{"formula": "scission of a ring bond in cyclo[C(O)CCHCHCHCCHCH]*, yielding CHCHCCHCHCHCCO*, on Rh(100)", "xc": "rev-vdW-DF2", "stretched C–C distance of the dissociating bond in the transition state [Å]": 1.80, "magnitude of the imaginary frequency at the transition state in the rigid-slab approximation [cm-1]": 454, "q_Bader(ads) at the TS [e]": -0.71, "ZPE correction to the forward barrier [eV]": -0.07}
{"formula": "the reaction CHCHCHCHCH* → CHCHCHCH* + CH* on Al-terminated Ni2Al3(10-11)", "xc": "rev-vdW-DF2", "stretched C–C distance of the dissociating bond in the transition state [Å]": 2.01, "magnitude of the imaginary frequency at the transition state in the rigid-slab approximation [cm-1]": 325, "q_Bader(ads) at the TS [e]": -3.68, "ZPE correction to the forward barrier [eV]": -0.05}
{"formula": "cyclo[C(CC)CCHCHCH]* ⟶ CCHCHCHCCC* on RuAl(110) with mixed Al/Ru termination", "xc": "rev-vdW-DF2", "stretched C–C distance of the dissociating bond in the transition state [Å]": 2.06, "magnitude of the imaginary frequency at the transition state in the rigid-slab approximation [cm-1]": 236, "q_Bader(ads) at the TS [e]": -1.92, "ZPE correction to the forward barrier [eV]": -0.13}